β-Si3N4 in P63/m, C on N's site next to interstitial H, on the N site with 3 Si neighbours at a mean 1.74 Å, net spin 1 μB at charge -1 and 0 μB at charge -2, in a metastable form at charge -1 | HISS (remark: one charge is never the lowest (negative U); the pair isn't bound at some charges; one vibration describes it poorly; such values missed their lab check) | Huang–Rhys factor in charge state -1, starting from the geometry of charge state -2 7.5 | ħω_eff, charge state q = -1, along the -1/-2 configuration coordinate 224 meV | Huang–Rhys factor in charge state -2, starting from the geometry of charge state -1 22 | ħω_eff, charge state q = -2, along the -1/-2 configuration coordinate 164 meV | free-to-bound emission linewidth at 0 K (hole capture in charge state -2) 0.53 eV
F-43m SiGe containing 3.7×10²⁰ cm⁻³ of Pb_Si defects (1.56% of Si sites), ordered-alloy model without spin-orbit coupling, periodic arrangement of neutral dopant atoms, undoped bulk r2SCAN cell dimensions | LAK on r2SCAN geometries (remark: not checked against measurements) | undoped-host L-valley offset EL − Ec 0.451 eV | shift of the L-point conduction band valley relative to EC after doping -0.027 eV
a Se vacancy with added F near the interface of amorphous Al2O3 on monolayer WSe2, 1.6 Å into the monolayer WSe2 from interface 1 | HSE06+D3(BJ) (remark: one site in one model; this method missed its lab check) | isotropic W-183 hyperfine coupling constant of the atom with the largest spin density, charge state -2 -7.4 MHz
MgO, pair made of a F atom occupying an O lattice site and a Sc atom occupying a Mg lattice site, lowest-energy configuration for each charge state | HSE (remark: not checked against measurements) | charge-state +1 relaxation volume, Fermi level pinned to the valence band edge 8.2 Å^3 | relaxation volume for q = +1, EF at the CBM 18.5 Å^3
gaseous AlMe2(nBu), name: butyldimethylaluminium | binary-encounter-Bethe (BEB) theory on G0W0 levels//ωB97X-D3(BJ) (remark: not checked against measurements) | total electron impact ionisation cross-section at 10 eV 0.119 Å² | total electron impact ionisation cross-section at 12 eV 0.791 Å² | total electron impact ionisation cross-section at 15 eV 3.25 Å² | total electron impact ionisation cross-section at 20 eV 8.48 Å² | total electron impact ionisation cross-section at 30 eV 15.7 Å² | total electron impact ionisation cross-section at 50 eV 21.1 Å²
monoclinic HfO2, pair made of a Sr atom occupying a Hf lattice site and Li at an interstitial site, total magnetic moment 0 μB for q = +1 and 1 μB for q = 0 | DD-r2SCAN (remark: one charge is never the lowest (negative U)) | mass-weighted structural difference ΔQ = (Σ mi ΔR_i²)^½ between charge states +1 and 0 7.90 amu^½ Å | ΔR_max between charge states +1 and 0 1.51 angstrom
reaction Ni(CH2CHCH)(Cp)* → Ni(Cp)* + CH2CHCH* on Ni/Si-terminated NiSi(010) (axes b < a < c) | harmonic transition-state theory on optB88-vdW//rev-vdW-DF2 (remark: the same calculation in rev-vdW-DF2 missed its lab check on barriers) | log10 of the backward rate constant in site⁻¹ s⁻¹ at 300 °C and unit coverages 1.2
Ni3Al in Pm-3m, He migration by the interstitial mechanism | PBEsol + harmonic transition-state theory on rescaled r2SCAN geometries and vibrations (remark: not checked against measurements; run without spin, though r2SCAN would give the crystal moments; most of the impurity would be trapped at vacancies, so a measured diffusivity would be lower) | log₁₀ D (D in m²/s) at 100 °C -16.0 | log₁₀ D (D in m²/s) at 400 °C -11.4 | log₁₀ D (D in m²/s) at 800 °C -9.3 | diffusion Ea (local Arrhenius slope, 400 °C) 0.76 eV | log10 of the diffusion pre-exponential factor D0 (m²/s) at 400 °C -5.8
β-Ga2O3, pair made of an In atom occupying a Ga lattice site and a S atom occupying an O lattice site, charge +1, spin 1/2, on the O site with 3 Ga at a mean 1.91 Å and the Ga site with 6 O at a mean 2.00 Å, about C1 symmetry, nucleus: O with 3 Ga at 1.89 to 2.09 Å, 2.39 Å from the atom with the most spin | r2SCAN on HSE06 geometries (remark: this charge is never the stable one; in a test radical the isotropic part was over 25% off the all-electron value) | ¹⁷O hyperfine coupling (Axx + Ayy + Azz)/3 -109 MHz | ¹⁷O anisotropic hfi parameter (A∥ − a)/2 -55.9 MHz
the reaction RuCl2(CO)3* → RuCl(CO)3* + Cl* on Ru/Si-terminated CsCl-type RuSi(110) precovered with 16.5 Ru per nm², 0.97 nm² cell | harmonic transition-state theory on RPBE//rev-vdW-DF2 (remark: the program warned about an electronic state; an adsorbed state may be short-lived; it may split as it lands; no saddle, as the path falls straight to the products; may be too fast, as any rise to the separated fragments isn't counted; further bonds break past the saddle) | log10 of the forward rate constant in s⁻¹ at 200 °C 11.1 | log10 of the forward rate constant in s⁻¹ at 300 °C 11.3 | log10 of the forward rate constant in s⁻¹ at 400 °C 11.4
H-passivated Si(100)-(2×1), each dimer atom bonded to one H, reaction Si-H* + Mn(iPr-amd)2 → Si-Mn(iPr-amd)* + HiPr-amd (ligand exchange on a hydrogen-ended surface; iPr-amd = N,N'-diisopropylacetamidinato), 1.18 nm² supercell | RPBE//r2SCAN+rVV10 (remark: not checked against measurements) | reactant adsorption energy (negative if bound) 1.82 eV | E(separated products) − E(separated reactants) 0.92 eV | best-site reaction energy including product desorption, from separated reactants to separated products (best of the sites found) 0.51 eV | pre-desorption reaction energy, from separated reactants to adsorbed products 1.70 eV | energy of desorption of the gaseous product -0.78 eV
amorphous In-Ga-Zn oxide (In:Ga:Zn = 2:1:3), Ga atom (bonded to 4 O; to 5 O without the defect; 3.36 Å from the defect) at an O vacancy (charge 0; the missing O was bonded to 3 In and 1 Zn; nearest metals In at 2.2 Å, In at 2.3 Å, Zn at 2.4 Å, Zn at 3.2 Å and Zn at 3.2 Å) | LAK on r2SCAN geometries (remark: such values missed their lab check; a learned potential made the glass; it may ionize in a larger cell; includes a lasting rearrangement of the glass) | ⁷¹Ga quadrupole coupling constant (C_Q) 18.9 MHz
GaInZnO4 in R3m, Ta atom occupying an In lattice site, modeled as ordered, q = +2 defects at 1E20/cm³, no phonon scattering by electrons or holes | PBEsol (partly with r2SCAN force constants) + T-matrix and Boltzmann transport (remark: the same calculation in r2SCAN missed its lab check on dopants that give free carriers; the defect's scattering is probably a little low; the real, disordered material conducts heat much less well) | average phonon-defect relaxation rate 1/τ at 1 THz, force-constant change only 0.31 ns⁻¹ | average phonon-defect relaxation rate 1/τ at 1.5 THz, force-constant change only 2.4 ns⁻¹ | average phonon-defect relaxation rate 1/τ at 2 THz, force-constant change only 48 ns⁻¹
CH3CH(CH3)OH* → CH3CH(CH3)O* + H* on Mo(110) precovered with 10.7 F/nm², supercell area of 1.12 nm² | rev-vdW-DF2 (remark: this method missed its lab check on clean surfaces' barriers; the layer has a lower arrangement that the search missed; the barrier may be too high, as the path starts above the reactants' lowest state) | forward activation barrier from the adsorbed reactant 0.82 eV | change in apparent activation energy relative to the clean surface, both measured from the gas phase 0.08 eV
Hf(NH2)Br2(a) → Hf(NH2)Br(a) + Br(a) on HfN(100)-Hf/N | optB88-vdW//rev-vdW-DF2 (remark: the same calculation in rev-vdW-DF2 missed its lab check) | forward activation barrier from the adsorbed reactant 0.16 eV
reaction Rh(EtCp)(cod)* → Rh(cyclo[C(CHCH3)CHCHCHCH])(cod)* + H* on Rh(100), cod: 1,5-cyclooctadiene | harmonic transition-state theory on RPBE//rev-vdW-DF2 (remark: an adsorbed state has a lower form, perhaps behind a barrier; the reactant is unbound in this method, so this means little) | log10 of the forward rate constant in s⁻¹ at 200 °C 10.1 | log10 of the forward rate constant in s⁻¹ at 300 °C 10.6 | log10 of the forward rate constant in s⁻¹ at 400 °C 11.0
vapor-phase oxidative addition (OA) step MoBr4 + H2O → MoH(OH)Br4 | CCSD(T)//ωB97X-D3(BJ) (remark: the same calculation in ωB97M-V missed its lab check on transition metals' reaction enthalpies; a species has a lower, rearranged form; the path may end in a higher isomer of the product) | heat of reaction ΔH at 298 K 101.0 kJ/mol
antipolar orthorhombic (Pbca) ZrO2 doped with 12.5 cat.% Gd, charge-compensated by oxygen vacancies on 3.12% of the O sites, epitaxial constraint: polar phase (001), biaxial strain 0%, orientation of lowest energy for this phase, 1 SQS, Zr28Gd4O62 | LDA (remark: not checked against measurements; a more distorted form of the stress-free polar phase is lower) | relative energy with respect to the ferroelectric Pca2_1 film -17.0 meV per formula unit
a-SiO2 surface at a coverage of 4.1 F nm⁻², etch step (*O)2SiF2 + CF2(g) → (*O)SiF2-CF2-*O (CF2 inserting into the Si-O back bond; once the site has reacted with 1 HF), initial bond lengths of one Si at the site: Si–F 1.56, 1.57 Å and Si–O 1.60, 1.60 Å, 1.60 Å bond cleaved, 1.45 nm² cell | transition-state theory on HSE06-D3(BJ)//r2SCAN+rVV10 (remark: r2SCAN+rVV10 missed its lab check on barriers; one patch of a glass that a learned potential made; one site of one small amorphous model; the surface is metastable, as it has a lower form) | decadic logarithm of the barrier-crossing frequency per vacant site in s⁻¹ from the gas at 1 Torr and 25 °C -6.9 | decadic logarithm of the barrier-crossing frequency per vacant site in s⁻¹ from the gas at 1 Torr and 250 °C -3.6 | decadic logarithm of the barrier-crossing frequency per vacant site in s⁻¹ from the gas at 1 Torr and 600 °C -1.6 | log₁₀ of the surface reaction rate constant k (s⁻¹) from the adsorbed state at 25 °C 0.1 | log₁₀ of the surface reaction rate constant k (s⁻¹) from the adsorbed state at 250 °C 4.5
a free-standing (001) film of 6 cation layers cut from monoclinic (P21/c) Hf0.5Zr0.5O2, Hf and Zr in alternate planes, 2×1 cell, bare, doped with 2 La for Hf and 1 O vacancy per 53 Å² cell, dopants in the middle layers | PBEsol on r2SCAN+rVV10 geometries (remark: not checked against measurements; its sign can depend on which middle layer the dopants took) | vacuum-level shift on doping at the face where the level was initially higher minus that at the face where it was initially lower -0.21 eV
SiH2I adsorbed on Si-terminated CoSi2(111) precovered with 0.7 iPr-dad per nm², 1.49 nm² cell, iPr-dad: 1,4-diisopropyl-1,4-diazabutadiene | rev-vdW-DF2 (remark: this method missed its lab check on clean surfaces) | formation energy taking SiH4(g), HI(g) and H2(g) as reference states -2.01 eV
otherwise H-covered 4H-SiC(0001) with bilayer steps, reaction CH3Cl(g) → CH3* + Cl* (dissociative adsorption) at two neighbouring atoms of a step's edge (bare C and bare C), 2.62 nm² cell | rev-vdW-DF2//r2SCAN+rVV10 (remark: not checked against measurements) | reactant adsorption energy (negative if bound) -0.27 eV | reaction energy with the separated reactants as the zero of energy, to the product -2.83 eV
GaN, pair made of a Mg atom occupying a Ga lattice site and a Zn atom occupying a Ga lattice site, charge -1, spin 1/2, about C1 symmetry, nucleus: Zn with 4 N at 1.99 to 2.06 Å, part of the defect, 2.06 Å from the atom with the most spin | DD-PBE0 on HSE06 geometries (remark: the isotropic part lacks core polarization) | a_iso(⁶⁷Zn) -42.2 MHz | ⁶⁷Zn anisotropic hyperfine constant b (A∥ = a + 2b) 7.11 MHz
anatase (TiO2), Mg atom occupying a Ti lattice site, total magnetic moment 1 μB for q = +1 and 0 μB for q = 0 | HISS (remark: the same atoms are lower as another defect) | mass-weighted structural difference ΔQ = (Σ mi ΔR_i²)^½ between charge states +1 and 0 2.72 amu^½ Å | ΔR_max between charge states +1 and 0 0.23 angstrom